Calculated properties

crystal	symmetry	system	method	DOS near E_F (about ±0.2 eV) [states/eV per atom]
MnNb8(100) surface	No. 139	14.5 Å thick	optB88-vdW	1.049